{"formula": "Pb2SeS", "sg": "P4/mmm", "xc": "DFT-PBE", "highest Gamma-point phonon wavenumber of the calculated cell [1/cm]": 94.71}